Computed values

Rh4Cu5 (I4/mmm), neutral N interstitial, 27-atom cell, Rh-rich
functional: r2SCAN+rVV10+SOC
formation energy: 1.05 eV

W2MoSe2Te4 (P3m1, trigonal), neutral Te vacancy defect (Vac(Te)) (site 1 of 4), 36-atom cell, from the pure elements
functional: rev-vdW-DF2
formation energy: 2.50 eV

Mo2VSe6 (Cm), neutral Se vacancy (site 5 of 6), 27-atom cell, from the pure elements
functional: r2SCAN+rVV10
formation energy: 2.57 eV

RhCo2Pt (P4/mmm, tetragonal), neutral H at an interstitial site (H(i)), 32-atom cell, from the pure elements
functional: PBEsol
formation energy: 0.14 eV

Sr2Pt4NiGe3 (P-4m2, tetragonal), neutral Sr self-interstitial (Sr(i)), 30-atom cell, from the pure elements
functional: BEEF-vdW
remark: doubtful: it includes the strain energy of another functional's geometry
formation energy: 2.49 eV

MgZn3S2Te2 (Pm, monoclinic), neutral Te vacancy defect (Vac(Te)) (next to 1 Mg and 3 Zn), 32-atom cell, from the pure elements
functional: LDA
remark: doubtful: it includes the strain energy of another functional's geometry
formation energy: 2.86 eV

Y4Au3Zn (P4/mmm, tetragonal), neutral Au vacancy defect (Vac(Au)) (8-fold site), 32-atom cell, from the pure elements
functional: LDA
remark: doubtful: it includes the strain energy of another functional's geometry
formation energy: 2.39 eV

MgTa2S4 (Imm2, orthorhombic), neutral S vacancy defect (Vac(S)) (4-fold site), 35-atom cell, from the pure elements
functional: MACE-MPA-0+D3(BJ) (machine-learned potential)
formation energy: 3.79 eV